We ran r²SCAN+rVV10 on HfC(100)/BaNiO3(11-20) (remark: this method failed a lab check: work of separation) and found that its work of separation is 1.92 J m-2.
When P63/mmc MoSe2(0001) on P63/mmc Li3P(10-10) is calculated with r²SCAN+rVV10, the work of separation is 0.33 J m-2, the smallest cross-interface atomic separation is 2.65 Å and the interface dipole (ID) is 1.21 eV.
We ran r²SCAN+rVV10 on P63/mcm Mn5Ge3(10-10) on Pnma TiSi(110) and found that its work of separation is 2.57 J m-2, its smallest cross-interface atomic separation is 2.53 Å and its CPD is 0.48 eV.
When Eu on InAs(001) is calculated with r²SCAN with HSE06 band edges (remark: this method failed a lab check: a barrier's change between two contacts on one III–V crystal; this method failed a lab check: a barrier's change between two nitrides or other such compounds on Si or Ge), the n-type Schottky barrier is -0.78 eV and the p-type Schottky barrier is 1.03 eV.
When the Al2O3–crystalline Hf3Sc interface is calculated with r2SCAN meta-GGA (remark: a learned potential made the glass; this method failed its lab check), the effective work function (EWF) is 3.500 eV.
We ran r2SCAN meta-GGA on Ir in place of Ti at the interface of C49-TiSi2(131) on Si(111) (1.3×10¹⁴ per cm²) (remark: another sort of site lies lower; an idealized interface; this method failed its lab check) and found that its relative energy when substituting for Si in the bulk-like region of Si (main interface site = 0) is 2.14 eV, its energy with respect to the main interfacial site when replacing Si in the first atomic layer of silicon is -0.42 eV, its E(X_Ti, first atomic layer of C49-TiSi2) − E(X, main interface site) is 0.00 eV, its impurity energy on the titanium sublattice deep inside C49-TiSi2, measured from the main interface site is 2.44 eV and its impurity energy on the silicon sublattice deep inside C49-TiSi2, measured from the main interface site is 1.45 eV.
We ran r²SCAN+rVV10 with HSE06 band edges on an In2Ge2O7(010)/SrN6(113) stack and found that its valence band offset ΔEv (positive if lower in SrN6) is -0.66 eV and its conduction band offset ΔEc (positive if lower in SrN6) is -1.70 eV.
When a film of Cu(111) on PbWO4(101) is calculated with r²SCAN+rVV10 with HSE06 band edges, the n-type Schottky barrier is 1.98 eV.